Calculated properties

| Crystal | Space group | System | Functional | Seebeck coefficient with 10²⁰ electrons per cm³ at 600 K, with scattering in proportion to the density of states [μV/K] | Seebeck coefficient with 10²⁰ holes per cm³ at 600 K, with scattering in proportion to the density of states [μV/K] |
|---|---|---|---|---|---|
| As2 Au3 K1 Rb2 | R-3m | temperature: 600, bands: hse06, doping: 20 | Boltzmann transport with scattering in proportion to the density of states (r2SCAN's bands fitted to HSE06's, with spin-orbit coupling) | -63 | 265 |
| Li1 Mg1 P1 | P4/nmm | temperature: 600, doping: 20 | scattering in proportion to the density of states in r2SCAN with spin-orbit coupling | -124 | 252 |
| CuScTe2 | P3m1 | temperature: 600, bands: hse06, doping: 20 | Boltzmann transport with scattering in proportion to the density of states (r2SCAN's bands fitted to HSE06's, with spin-orbit coupling) | -225 | 70 |
| Ca2 H4 Pt1 | I4/mmm | temperature: 600, bands: hse06, doping: 20 | Boltzmann transport with scattering in proportion to the density of states (r2SCAN's bands fitted to HSE06's, with spin-orbit coupling) | -180 | 116 |
| Lu1 N4 Nd3 | P4/mmm | temperature: 600, doping: 20 | scattering in proportion to the density of states in r2SCAN with spin-orbit coupling | -60 | -14 |
| Bi2ICl | C2/m | temperature: 600, bands: hse06, doping: 20 | Boltzmann transport with scattering in proportion to the density of states (r2SCAN's bands fitted to HSE06's, with spin-orbit coupling) | -19 | 25 |
| Hg2O | C2/c | temperature: 600, doping: 20 | scattering in proportion to the density of states in r2SCAN with spin-orbit coupling | -64 | 168 |
| As1 Be1 H1 Sr1 | P3m1 | temperature: 600, doping: 20 | scattering in proportion to the density of states in r2SCAN with spin-orbit coupling | -213 | 116 |
| NaCl-type neodymium mononitride | - | temperature: 600, doping: 20 | scattering in proportion to the density of states in r2SCAN with spin-orbit coupling | -50 | -25 |
| kesterite Cu2ZnSiTe4 | - | temperature: 600, doping: 20 | scattering in proportion to the density of states in r2SCAN with spin-orbit coupling | -65 | 99 |
| Cu2 Hf1 Mg1 Se4 | Pm | temperature: 600, doping: 20 | scattering in proportion to the density of states in r2SCAN with spin-orbit coupling | -246 | 163 |
| LiH | P63/mmc | temperature: 600, doping: 20 | scattering in proportion to the density of states in r2SCAN with spin-orbit coupling | -185 | 310 |
| Cu1 Rb1 Te1 | Pmma | - | scattering in proportion to the density of states in r2SCAN with spin-orbit coupling | -75 | 198 |
| CsPbSb | Imm2 | temperature: 600, doping: 20 | scattering in proportion to the density of states in r2SCAN with spin-orbit coupling | -223 | 200 |
| H4 Li3 Na1 | P4/mmm | temperature: 600, bands: hse06, doping: 20 | Boltzmann transport with scattering in proportion to the density of states (r2SCAN's bands fitted to HSE06's, with spin-orbit coupling) | -180 | 247 |
| zinc monouranate (ZnUO4) | R-3m | temperature: 600, doping: 20 | scattering in proportion to the density of states in r2SCAN with spin-orbit coupling | -525 | 494 |